{"compound": "4H-SiC", "system": "Au replacing Si (AuSi), 4H polytype, charge -3, on the Si site with 4 C at 1.89 to 1.90 Å, atom: Si with 4 C at 1.79 to 1.91 Å, 3.1 Å from the defect", "method": "r²SCAN", "Bader charge of Si (ground state) [e]": 2.74, "change in the Bader charge of Si (from the perfect crystal) [e]": 0.01}